Crystal; Symmetry; Case; Method; Remark; Result
Ru(0001), with a quarter layer of O in hcp hollows (2×2); -; "Cl atom (in Cl2Si; bonded to Si, and to Ru of the surface) of reacted SiHCl3 (split into Cl2Si (on O and Ru), H (on Ru) and Cl (on Ru)), coverage 0.99 per nm²"; RPBE ΔSCF on r²SCAN+rVV10 geometries; "its lab check passed, but had no case like this; other products may be lower"; binding energy Eb of the chlorine 2p3/2 level with respect to the Fermi energy after calibration to one experimental line 198.85 eV
a-InGaZnO4 (cooling rate 270 K/ps); -; "H atom (neighbours Zn at 1.74 Å (which has 4 O), In at 2.06 Å (5 O); nearest O at 2.33 and 2.42 Å) with the most spin in its sphere at interstitial H (charge 0; as H on metal; nearest metals Zn at 1.7 Å, In at 2.1 Å, Ga at 2.7 Å, Zn at 2.8 Å and Ga at 3.0 Å)"; r2SCAN; "a learned potential made the glass; the structure isn't a minimum in HSE06; this form is never the stable one in HSE06"; "¹H a_iso 718 MHz; A_min(¹H) (hyperfine principal value of smallest magnitude) 715 MHz; intermediate-magnitude principal value of the ¹H hyperfine tensor 717 MHz; largest-magnitude principal value of the ¹H hyperfine tensor 722 MHz"
bare α-Al2O3 (0001) substrate; -; "F atom (bonded to Mo, and to Al of the surface; one of 2 alike) of intact adsorbed MoF6, θ = 0.73 nm⁻²"; HSE06 ΔSCF on r²SCAN+rVV10 geometries; "its lab check passed, but had no case like this; partly dissociated, with a bond stretched by over 18%; at best metastable, as a reacted form is lower; a bond of the surface opens"; F 1s XPS binding energy referred to the vacuum level of the surface before adsorption and calibrated to a single measured peak 691.01 eV
[Ca(C2H6O7P2)(H2O)5] dissolved in water; -; "capped trigonal prismatic, singlet, ligand bound by 2 phosphoryl O, protonated at alcohol O and phosphoryl O ×2; ligand, in any protonation state: 1-hydroxyethane-1,1-diphosphonate"; B3LYP-D4/C-PCM with 12 explicit outer waters; -; "average Ca–O(phosphoryl) bond length 2.315 Å; mean bond length ⟨Ca–Ow⟩ 2.478 Å; number of H-bonds donated by the solute to the outer waters 8; total number of HBs accepted from the outer solvating waters 9"
gas-phase dissociative electron attachment e⁻ + Et2O → OEt⁻ + C2H5; -; parent molecule: diethyl ether; PBE0-D3(BJ)//ωB97X-D3(BJ); not checked against measurements; thermochemical onset at 0 K 1.90 eV
aqueous Ti(OH)2F-OTi(OH)3 + HF reaction (Ti–O cleavage, TiO2 cluster model); -; plus 3 explicit H2O, etchant conc. 1 M, route beginning with attachment of the incoming group to the metal; PBE0-D3(BJ)/SMD//B3LYP-D4; "this method missed its lab check; includes the metal's uptake of water; the metal may hold too few waters; forms with a further bridge, which can be much lower, were left out"; "G(reactant complex) − G(separated reactants) at 25 °C -2.8 kJ/mol; relative Gibbs energy of TS1 (Ti-F bond forming and H transfer, 25 °C, separated reactants taken as zero) 16.0 kJ/mol; free energy of intermediate 1 (bond not yet cleaved, new ligand other than water bound to the metal) at 25 °C with respect to the separated reactants -33.0 kJ/mol; G_rel of the 2nd TS (H transfer, 25 °C, reference: reactants at infinite separation) -2.3 kJ/mol; G(INT2) − G(separated reactants) at 25 °C (bond intact, new non-aqua ligand on the metal) -8.5 kJ/mol; free energy at 25 °C of the third activated complex (cleavage of the Ti-O bond) with the separated reactants taken as zero 11.3 kJ/mol"
bond cleavage in Ta(NH)F4* yielding TaNF4* + H* on ε-TaN(10-11) terminated by N atoms; -; -; rev-vdW-DF2; this method puts whole depositions too far uphill; reaction energy E_rxn, non-interacting separate adsorbates -0.90 eV
gas-phase ion-pair formation e⁻ + BH(NMe3) → BH⁻ + NMe3⁺ + e⁻; -; -; CCSD(T)//ωB97X-D3(BJ); "not checked against measurements; a ground state's spin is unsure"; thermochemical onset at 0 K 8.77 eV
C2H2 adsorbed on Ru/Si-terminated CsCl-type RuSi(110); -; -; detailed balance with unit sticking on rev-vdW-DF2; this method missed its lab check on binding energies; "log10 of the thermal desorption rate constant k_des in s⁻¹ at 200 °C -1.9; log10 of the thermal desorption rate constant k_des in s⁻¹ at 300 °C 1.5; log10 of the thermal desorption rate constant k_des in s⁻¹ at 400 °C 3.8"
SiCl2CH3 adsorbed on the Si-terminated (10-11) surface of hexagonal MoSi2; -; -; rev-vdW-DF2; -; "nearest-neighbour distance from adsorbate Si to surface Si 2.37 Å; C–H bond distance in the adsorbate 1.10 Å; C–Si bond distance in the adsorbate 1.86 Å; longest Si-Cl bond length in the adsorbate 2.08 Å"
beta-Si3N4; P63/m; vacancy of Si, charge -1, spin 1/2, about C1 symmetry; PBEsol on HSE06 geometries; -; "N↑ − N↓ summed over all N atoms 0.97 electrons; N↑ − N↓ summed over all Si atoms 0.03 electrons"
amorphous In-Ga-Zn-O (In:Ga:Zn = 10:1:1); -; "O atom (bonded to 3 In; 2.89 Å from the defect) at an O vacancy holding two H (charge 0; as two H on metals; the missing O was bonded to 2 In, 1 Ga and 1 Zn; nearest metals Ga at 2.2 Å, Zn at 2.2 Å, In at 2.2 Å, In at 2.3 Å and In at 3.6 Å)"; HSE06 on r²SCAN geometries; "such values missed their lab check; a learned potential made the glass"; ¹⁷O quadrupolar coupling constant C_Q 3.55 MHz
boron nitride; F-43m, No. 216; nearest-neighbor C(B)–O(N) pair, charge 0, atom: C with 3 N at 1.46 to 1.47 Å, part of the defect; HSE06 ΔSCF on r²SCAN geometries; such values missed their lab check; C 1s XPS chemical shift vs. C on the N site (q = -1) 3.74 eV
monoclinic hafnia; -; Si(Hf) defect, neutral, Si relaxed off-center, defect concentration 1 × 10²⁰ cm⁻³, directionally averaged; HSE06 (partly with r²SCAN force constants) + T-matrix and Boltzmann transport; "the same calculation in r2SCAN missed its lab check; the host's anharmonic force constants fit less well than usual"; "reduction in lattice thermal conductivity at 300 K 26 %; added lattice thermal resistivity Δ(1/κL) at 300 K 27 m K/kW"
precursor complex in the gas-phase ligand metathesis of TaBr5 with AlCl3 giving TaBr4Cl and AlBrCl2; -; total electron spin 0; ωB97M-V//ωB97X-D3(BJ); not checked against measurements; 298 K enthalpy referenced to the isolated reactants -54.8 kJ/mol
amorphous HfO2 on amorphous SiO2; -; "Si atom (bonded to 1 H at 1.46 Å and 3 O at 1.60 to 1.64 Å; bonded to the added H; 1.0 Å into the amorphous SiO2 from the interface) at interstitial H (charge -1; 2.3 Å into the amorphous SiO2 from the interface) in a stack"; r²SCAN ΔSCF on HSE06 geometries; "atoms' shifts narrowly missed their lab check; one small model of the interface; the frozen core made Si's shifts 12% too large in test molecules"; Si 2p CLS vs. the same atom with the defect absent -1.37 eV
HfF4(100) facet; -; ligand transfer F* + Hhfac → hfac* + HF, which hands hfac to a top Hf atom (originally bonded to 6 F), 1.52 nm² surface cell; rev-vdW-DF2//r²SCAN+rVV10; r2SCAN+rVV10 missed its lab check on barriers; "intrinsic barrier from the adsorbed state 0.57 eV; saddle-point energy relative to the separated reactants -0.54 eV; reverse barrier from the adsorbed products 0.30 eV; effective activation energy Ea,eff (largest uphill climb from any state to a later one, desorption included) 0.67 eV"
a free-standing (001) film of 6 cation layers cut from monoclinic (P21/c) Hf0.5Zr0.5O2; -; Hf and Zr in alternate planes, with 1 × (O replaced by NH) on each face per 27 Å² cell; PBEsol on r²SCAN+rVV10 geometries; "not checked against measurements; sensitive to the arrangement of H"; abs(E_vac(top face) − E_vac(bottom face)) 0.12 eV
amorphous Ga-Zn mixed oxide with a molar Ga-to-Zn ratio of 1:2; -; "O atom (bonded to 4 Zn; 3.41 Å from the defect) at an O vacancy (charge 0; the missing O was bonded to 1 Ga and 3 Zn; nearest metals Zn at 1.5 Å, Ga at 1.7 Å, Zn at 2.0 Å, Zn at 3.1 Å and Zn at 3.2 Å)"; r2SCAN; "not checked against measurements; a learned potential made the glass; with the core hole its sign may differ"; "initial-state ΔBE(O 1s) vs. the O mean in the defect-free film -0.21 eV; initial-state contribution to the O 1s binding energy shift, referenced to the same atom with no defect present -0.33 eV"
[In(C4H5O6)(H2O)5]2+ in water; -; "octahedral, singlet, ligand bound by 1 carboxyl O, protonated at alcohol O ×2 and carboxyl O; ligand, in any protonation state: L-tartrate"; B3LYP-D4/C-PCM with 12 explicit outer waters; -; "average In–O(carboxyl) bond length 2.178 Å; mean bond length ⟨In–Ow⟩ 2.200 Å; number of H-bonds donated by the solute to the outer waters 9; total number of HBs accepted from the outer solvating waters 5"
cyclo[CH(SiI)CHCHCHCH] adsorbed on Si-terminated C54-TiSi2(111); -; -; rev-vdW-DF2; some starts fell apart, so it may be short-lived; "nearest-neighbour distance from adsorbate Si to surface Si 2.49 Å; d(Si_ads–Ti_surf), shortest 2.50 Å; I–Si bond distance in the adsorbate 2.58 Å; Si–C bond distance in the adsorbate 1.99 Å; longest C-C bond length in the adsorbate 1.48 Å"
gaseous TeCl(OiPr); -; name: chloro(isopropoxo)tellurium; PBE0-D3(BJ)//ωB97X-D3(BJ); not checked against measurements; "first vertical ionization energy 8.26 eV; vertical first electron affinity 0.47 eV; adiabatic electron affinity Eea 1.98 eV; vertical detachment energy of the anion 3.19 eV"
decomposition of surface-bound CH3NCCH to surface-bound CH3N and CHC on aluminum-terminated RuAl(100); -; -; harmonic transition-state theory on rev-vdW-DF2; this method missed its lab check on barriers; "log10(kf/s⁻¹) at 200 °C 1.3; log10(kf/s⁻¹) at 300 °C 3.5; log10(kf/s⁻¹) at 400 °C 5.0; base-10 logarithm of the per-site reverse rate constant in s⁻¹ at 300 °C and unit coverages 8.0"
amorphous Al3O3N; -; reaction Al-N + H2O → Al-OH + H-N of one molecule with one Al-N bond, lowest found in a search over such bonds; r²SCAN+rVV10; "barely checked against measurements; a learned potential made the glass; probably about 0.2 eV too low, to judge by coupled cluster on molecules; the search is unsure in glasses with a metal; the molecule may have easier ways to react"; energy of the activated complex relative to the free gas and the bare glass 0.28 eV
InCp adsorbed on α-cristobalite SiO2(101) with 4.9 single silanols per nm²; -; adsorbed without dissociation, 0.61/nm²; r²SCAN+rVV10; -; "net Bader charge of the adsorbate 0.05 e; VL shift upon adsorption -0.36 eV"
Si(100)-(2×1), with one H on each dimer atom; -; "F atom (in C5H6F3O2; bonded to C; one of 3 alike) of reacted trifluoroacetylacetone (enol) (turned into C5H6F3O2 (with H from the slab, on Si)), coverage 0.85 per nm²"; PBEsol ΔSCF on r²SCAN+rVV10 geometries; "not checked against measurements; other products may be lower"; core-level F 1s binding-energy shift (relative to F bonded to C in gaseous Htfac) -1.73 eV
zinc-blende gallium(III) arsenide; -; V(As) defect, charge +2, spin 1/2, about C3v symmetry, nucleus: Ga with 3 As at 2.40 Å, 4.5 Å from the atom with the most spin; PBEsol on HSE06 geometries; "this charge is never the stable one; the isotropic part lacks core polarization"; "isotropic hyperfine parameter a(⁶⁹Ga) 14.3 MHz; Ga-69 dipolar hyperfine constant A_dip (A∥ = A_iso + 2A_dip) 15.6 MHz"
P substituting for Co at the coincidence interface of Si-terminated CoSi2(111) with Ti(0001); -; lowest-energy site, 1 solute per 0.86 nm², 7:12 coincidence of surface cells, 10.9° rotation, Ti strained -2.2% and -2.2%; r2SCAN; "an idealized interface, with no sites tried inside the Ti; the partner has distorted; the host has moments that may be an artifact; the interface was relaxed in a higher electronic state"; "minimum P-Si distance from the solute 2.39 Å; minimum P-Ti distance from the solute 2.50 Å; q_Bader of the P solute -1.39 e; V_Vor(P solute) 13.6 Å3"
3C-silicon carbide; F-43m, No. 216; nearest-neighbor B(C)–O(C) pair, most favourable atomic arrangement for each defect charge; HSE06; not checked against measurements; "lowest principal value of the defect elastic dipole, q = +1, Fermi energy at the valence-band maximum (expansion positive) 3.1 eV; intermediate principal value of the elastic dipole tensor (positive = expansive) for charge state +1, Fermi level at the VBM 3.9 eV; largest eigenvalue of the defect force-dipole tensor at charge +1, with the Fermi level at the valence band edge (positive when the defect expands the lattice) 9.1 eV"
one Na atom on free-standing pristine monolayer 1H-WS2; -; where it lands; r²SCAN+rVV10; the spin state depends on the k-mesh; "Hirshfeld-partitioned spin magnetization on Na 0.00 Bohr magnetons; spin moment of the whole cell (N↑ − N↓) 1 Bohr magnetons"
a 5-atom W cluster on bare ZrN(100); -; lowest form found, unreacted with the surface; r²SCAN+rVV10; "this method missed its lab check; the program warned about an electronic state"; "average adatom–adatom binding energy per atom of the cluster, isolated-adatom reference (positive = attractive) 1.96 eV; E_detach (one atom to an isolated adatom) 2.47 eV; energy per atom above the bulk-metal reference 2.31 eV; energy released per atom on forming the adsorbed cluster from free gas-phase atoms (positive if exothermic) 6.04 eV; energy required to break up into separate 3- and 2-atom clusters on the surface 3.97 eV"
extra H atom at an interstitial site in an W(110)/a-HfO2/W(110) sandwich; -; 8.7 Å from the outer electrode plane, interface 1, amorphous HfO2 region, 8.8×10¹³ per cm²; HSE06; one site in one model; "defect charge q for the Fermi level at that of the electrode -1 e; Bader electron transfer from the defect to the electrode -0.32; minimum bond length at the H atom (H–Hf bond) 1.92 Å; net Bader charge of the H atom -0.56 e"